Simulation summary

formula  symmetry  case  theory  remark  result
Ru2GeSi  P2_1  -  PBE  -  minimum optical phonon frequency ω_min at the Γ point (imaginary modes negative) 131.6 1/cm
MgZn2-type BaMg2(10-10)  -  16.8 Å slab  PET-MAD-S 1.6 (machine-learned potential)  -  surface energy per unit area 0.48 J m⁻²
PbSn2C3  P3m1  In_Sn (site 2 of 2), sublattice concentration 1/8  WC  doubtful: it includes the strain energy of another functional's geometry  substitution energy 0.88 eV
Ga6TeSe5  -  sheet  LDA  doubtful  ionization energy 5.77 eV
pyrite-type NiS2  Pa-3  (001) surface, 5.5 Å film  r2SCAN  -  WF 5.13 eV
orthorhombic CoP(100)  -  10.0 Å slab  r2SCAN  -  surface energy per unit area 2.14 J m⁻²
In4Al3GaP4As4  P1  -  PBEsol  -  atomic volume 24.0 Å3/atom
Ga3Al2As4P  Cm  -  PET-OMAD-S (machine-learned potential)  -  bulk modulus K 68 GPa
Ga3BP4  P-43m  -  PBE  -  ΔHf -0.29 eV/atom
HfZr5Si2O16  I-4m2  -  MACE-MPA-0+D3(BJ) (machine-learned potential)  -  polycrystalline shear wave velocity 3.748 km/s; Debye temperature derived from elastic moduli 567.0 K
SnSi3  P-4m2  As_Sn, sublattice concentration 1/8  r2SCAN  doubtful: it includes the strain energy of another functional's geometry  substitution energy 0.20 eV
TiZr2S6  -  isolated sheet  rev-vdW-DF2  -  ionization energy 6.30 eV
HfTi2(100)  C2/m  9.7 Å slab  r2SCAN  -  WF 4.39 eV
NbW3S5Se3  Cm  sheet, 1 layer  r2SCAN  -  N(E) within ~0.2 eV of EF 0.421 states/eV per atom
SiGe  R3m  Mn_Si (next to 1 Ge and 3 Si), 25% manganese-substituted, +2.4% equibiaxial strain in (0001) ∥ cubic {111}  PBEsol  -  lattice parameter a 8.044 Å; c 9.284 Å; mean distance between the dopant and its 4 nearest neighbours 2.392 Å; per-atom volume change ΔV/V0 -2.647 %
CsCNO  Pnma  -  PBEsol  -  lattice parameter a 7.787 Å; lattice parameter b 6.421 Å; c 7.479 Å; density ρ 3.107 g/cm3; mean nearest-neighbour (NN) spacing 1.677 Å; closest atom–atom distance 1.200 Å
orthorhombic PtSi  -  neutral V_Si, in-plane strain: -2% biaxial, plane: (001), cell size: 32 atoms, μ_Pt at the Pt-rich limit  SevenNet-l3i5 (machine-learned potential)  -  formation enthalpy -0.72 eV
TiSn2S6  P-3m1  neutral S_Sn, 36-atom simulation cell  HSE03  doubtful: the cells may differ in a second way, such as a distortion that only some of them made, so their differences needn't come from the stated change  calculated widest gap in the density of states around EF 1.068 eV; calculated energy gap between occupied and unoccupied states 1.068 eV
WP2(010)  Cmc2_1  22.4 Å slab  PBE  -  N(E) within ~0.2 eV of EF 0.288 states/eV per atom
Ru2WN3  P3m1  neutral V_Ru (site 1 of 4), 48-atom simulation cell  PBEsol  -  average nearest-neighbor outward relaxation at the defect site -0.206 Å; largest host-atom relaxation distance 0.268 Å
Mg2ZnO3(001)  Immm  13.6 Å slab  PW91  -  surface energy per unit area 2.22 J m⁻²
Y2Sc3AlN6  C2/m  -  LDA  doubtful: it includes the strain energy of another functional's geometry  ΔHf -2.22 eV/atom
InGa4As4Sb(11-20)  R3m  8.3 Å slab  PET-OMat-S+D3(BJ) (machine-learned potential)  -  surface energy per unit area 0.68 J m⁻²
In4AlP5(100)  Imm2  6.2 Å slab  PBE+D3  doubtful: it includes the strain energy of another functional's geometry  surface energy per unit area 0.86 J m⁻²
Pt2Se3Te  -  neutral V_Te in a sheet, supercell size: 24 atoms, reference: pure elements  PBE  doubtful: it includes the strain energy of another functional's geometry  formation enthalpy 1.45 eV
cubic Mg2Sn(110)  -  11.9 Å slab  PBEsol  -  mean nearest-neighbour (NN) spacing 2.885 Å; height difference between the highest and lowest nuclei in the film 9.887 Å; closest atom–atom distance 2.852 Å
GaAl4P4As(010)  Cm  7.9 Å slab  HSE06@PBE  -  calculated direct band gap 2.278 eV
OsSe2  Pa-3  neutral Se vacancy, 24-atom cell, Os-rich  PET-OMAD-S (machine-learned potential)  -  formation enthalpy 3.88 eV
ScInGa2O6  P-3m1  -  SevenNet-l3i5 (machine-learned potential)  -  ΔHf -2.20 eV/atom
AlIn3N4  P-43m  neutral Al_In, supercell size: 32 atoms, reference: pure elements  PBEsol  -  formation enthalpy -2.60 eV
Al2GaNP2(11-20)  P3m1  5.5 Å slab  PBE+D4  -  CBM depth below vacuum 4.66 eV
TiMoN  I4_1md  -  MACE-MPA-0 (machine-learned potential)  -  ΔHf -0.88 eV/atom